{"compound": "MoF6* + B* → MoF5* + BF* step on the (110) surface of Mo", "method": "harmonic transition-state theory on rev-vdW-DF2", "remark": "this method missed its lab check on barriers; further bonds break past the saddle", "log10 of the backward rate constant in site⁻¹ s⁻¹ at 300 °C and unit coverages": -13.6}
{"compound": "bond scission of adsorbed CH2C(CH)CH2 that gives CH2C(C)CH2* and H* on ruthenium (10-15)", "method": "harmonic transition-state theory on RPBE//rev-vdW-DF2", "log10 of the backward rate constant in site⁻¹ s⁻¹ at 300 °C and unit coverages": 5.8}